Simulation summary

We ran CHGNet 0.3.0 (machine-learned potential) on Sn2GeTe3 (No. 15) and found that its mean atomic volume is 31.3 Å³/atom.
When Ni2Zn (No. 71) is calculated with DFT (PBEsol), the mean atomic volume is 11.1 Å³/atom.
When Hf6ScGaN (No. 156) is calculated with DFT (PBEsol), the mean atomic volume is 18.9 Å³/atom.
When CrFe4Rh (F-43m) is calculated with SevenNet-0 (machine-learned potential), the mean atomic volume is 11.4 Å³/atom.